First-principles data

crystal, space group, case, method, remark, result
a-In-Zn-O (cation ratio In:Zn = 1:2), -, "O atom (bonded to 2 In and 2 Zn at 1.90 to 2.31 Å), undefected host, quenched structure no. 6", LAK on r²SCAN geometries, such values missed their lab check; a learned potential made the glass, oxygen-17 quadrupolar coupling C_Q -2.01 MHz
zinc-blende SiGe, -, "substitutional Hg on the Si site (Hg_{Si}), an ordered alloy, charge -1, spin 1/2, about Cs symmetry, nucleus: Ge with 4 Si at 2.39 to 2.40 Å, 3.82 Å from the atom with the most spin", PBEsol on HSE06 geometries, sensitive to the k-mesh, N↑ − N↓ in the atom's Voronoi cell 0.025 electrons
non-crystalline In–Ga–Zn oxide with [In]:[Ga]:[Zn] = 1:3:2, -, "In atom (bonded to 5 O; 3.29 Å from the defect) at interstitial H (charge +1; as a hydroxyl; nearest metals Ga at 2.4 Å, In at 2.5 Å, In at 2.5 Å, Zn at 2.7 Å and Ga at 2.9 Å)", r²SCAN, "not checked against measurements; a learned potential made the glass; without the cell's charged background, about 0.2 eV higher per unit of positive charge; with the core hole its sign may differ", "initial-state In 1s core-level binding energy shift relative to the In average in the defect-free film 0.11 eV; initial-state contribution to the In 1s binding energy shift, referenced to the same atom with no defect present -0.04 eV"
Mg adatom/4H-SiC(0001):H (one H on each outermost Si), -, -, HSE06+D3(BJ)//r²SCAN+rVV10, the same calculation in r2SCAN+rVV10 missed its lab check on metal adatoms, ΔE_ads from the free atom (negative = exothermic) -0.259 eV
"Si(111), with one H on each top Si atom", -, "etch step (*Si)3SiH + Br(g) → (*Si)3Si• + HBr(g) (Br• taking H), 1.15 nm² cell", rev-vdW-DF2//r²SCAN+rVV10, r2SCAN+rVV10 missed its lab check on barriers; a barrierless path may exist; semilocal DFT tends to lower or remove radicals' barriers; the product is barely a minimum; the saddle may be that of another motion, "transition-state energy relative to the adsorbed products 0.00 eV; maximum energy increase from any state to any later state along the reaction path, counting desorption 0.36 eV"
β-Ga2O3, C2/m, "Be on Ga's site next to S on O's site, in its lowest form at each charge", HSE, not checked against measurements, "change in defect formation energy at -1.5% volumetric strain under hydrostatic deformation, charge state +1, Fermi level at the VBM 24 meV; change in defect formation energy at +1.5% volumetric strain under hydrostatic deformation, charge state +1, Fermi level at the VBM -28 meV; formation energy at -2% (001) biaxial strain relative to the unstrained crystal, charge state +1, Fermi level at the valence band maximum -167 meV; formation energy at +2% (001) biaxial strain relative to the unstrained crystal, charge state +1, Fermi level at the valence band maximum 247 meV; change in defect formation energy at -1% strain under uniaxial stress along [100], charge state +1, Fermi level at the VBM -72 meV; change in defect formation energy at +1% strain under uniaxial stress along [100], charge state +1, Fermi level at the VBM 74 meV"
"threefold-coordinated C atom on a top-layer Si site (three C neighbors, one dangling bond) near the polar 4H-SiC/SiO2 interface in model 4", -, "0.9 Å into the 4H-SiC from interface 1, the Si face, (0001), of 4H-SiC against SiO2, total charge 0, reaction: C-Cl + H2O → C-OH + HCl", HSE06 + transition-state theory with a kT/h prefactor, one path at one site in one model; the bonds that change differ from those named; not checked against measurements, "lg(k_f/s⁻¹), ZPE-corrected, at 125 °C -18.7; lg(k_f/s⁻¹), ZPE-corrected, at 400 °C -5.5; log10(k_rev/s⁻¹) with zero-point energy correction at 125 °C -15.8; log10(k_rev/s⁻¹) with zero-point energy correction at 400 °C -3.9"
HfC, Fm-3m, "Li dissolved, chemical potentials bounded by the elemental phases or spontaneous vacancy formation, competing compounds not considered", r²SCAN, not checked against measurements, "Q_int (equilibrium, Hf-rich, from the most stable site) 1.60 eV; Q_int (equilibrium, C-rich, from the most stable site) 1.60 eV"
bixbyite In2O3, Ia-3, "substitutional Co on the In site (Co_{In}), S6 In site, +1 charge, spin-polarized with 1 unpaired electron(s)", r²SCAN, -, on-site force constant of Co along the softest direction 18.4 eV/Å²; intermediate principal on-site spring constant k_mid of cobalt 25.5 eV/Å²; on-site spring constant k_max of cobalt in the direction of greatest stiffness 25.5 eV/Å²
gas-phase oxidative addition MoHCp(CO)2 + CH4 → MoH2(CH3)Cp(CO)2, -, -, ωB97M-V//ωB97X-D3(BJ), -, "κ_Eckart (highest TS, 100 °C) 1.6; κ_Eckart (highest TS, 200 °C) 1.3; κ_Eckart (highest TS, 300 °C) 1.2; κ_Eckart (highest TS, 400 °C) 1.2"
GaN, -, "B-Li pair (B_{Ga}–Li_{i}), charge +1, Cs symmetry, local vibrational mode: the 8th highest of 9, in a phonon gap", r²SCAN, "its lab check passed, but had no case like this", harmonic frequency 382 1/cm; ω_harm (⁶Li substituted for ⁷Li at the defect Li) 390 1/cm; harmonic LVM frequency for ¹⁰B instead of ¹¹B at the defect B site 387 1/cm; mode wavenumber in the harmonic approximation (one N 1.79 Å from the defect's B labelled as ¹⁵N rather than ¹⁴N) 380 1/cm
α-cristobalite SiO2(101) slab with 4.9 single Si–OH groups per square nanometer of surface, -, "reaction O-SiH2(SiH3)* + H2O → O-SiH2(OH)* + SiH4 (co-reactant's ligand exchange; following O-H* + Si3H8 → O-SiH2(SiH3)* + SiH4; the grafted Si is bonded to one O of the surface), 1.63 nm² supercell", HSE06-D3(BJ)//r²SCAN+rVV10, not checked against measurements, "reactant E_ad (negative for exothermic adsorption) -0.72 eV; final-state energy with the by-product desorbed, referenced to the isolated reactants -1.24 eV; energy of reaction ΔE_r at the most favourable site studied (reactants and products both separated) -1.27 eV; energy of reaction with all products still adsorbed, relative to the isolated reactants -1.55 eV; energy of desorption of the volatile reaction product 0.31 eV"